Computed values

monoclinic Cu₃ZnBeO₅ (Cm) by r2SCAN+U => crystallographic density Dx 5.74 g cm⁻³, energy above the lowest-energy combination of other phases 89 meV per atom
orthorhombic Ti₂ReAl (Cmcm) by r2SCAN meta-GGA => crystallographic density Dx 8.33 g cm⁻³, energy above the lowest-energy combination of other phases -49 meV per atom, cohesive energy of the solid 5.67 eV atom⁻¹, electronic density of states at the Fermi level N(EF) 0.20 per eV per atom
orthorhombic La₂Th₂Pu (Immm) by r2SCAN+rVV10 => crystallographic density Dx 10.37 g cm⁻³, energy above the lowest-energy combination of other phases 45 meV per atom, cohesive energy of the solid 4.93 eV atom⁻¹, electronic density of states at the Fermi level N(EF) 1.52 per eV per atom
orthorhombic Ba₂Al₂Se₅ (Pbca) by r2SCAN meta-GGA => crystallographic density Dx 4.27 g cm⁻³, energy above the lowest-energy combination of other phases 48 meV per atom, cohesive energy of the solid 4.33 eV atom⁻¹
rhombohedral LiBe₂AlO₄ (R3m) by r2SCAN meta-GGA => crystallographic density Dx 3.23 g cm⁻³, energy above the lowest-energy combination of other phases 22 meV per atom, cohesive energy of the solid 5.97 eV atom⁻¹
Heusler Ru₂MnGa (Fm3̄m) by r2SCAN meta-GGA => crystallographic density Dx 10.26 g cm⁻³, energy above the lowest-energy combination of other phases -73 meV per atom, cohesive energy of the solid 5.00 eV atom⁻¹, electronic density of states at the Fermi level N(EF) 0.43 per eV per atom
orthorhombic La₃Zn₃Si₂ (Cmcm) by r2SCAN meta-GGA => crystallographic density Dx 5.78 g cm⁻³, energy above the lowest-energy combination of other phases 41 meV per atom, cohesive energy of the solid 3.79 eV atom⁻¹, electronic density of states at the Fermi level N(EF) 0.52 per eV per atom
orthorhombic VOSe (Pnma) by r2SCAN+rVV10 => crystallographic density Dx 5.55 g cm⁻³, energy above the lowest-energy combination of other phases 165 meV per atom, cohesive energy of the solid 5.12 eV atom⁻¹, electronic density of states at the Fermi level N(EF) 0.50 per eV per atom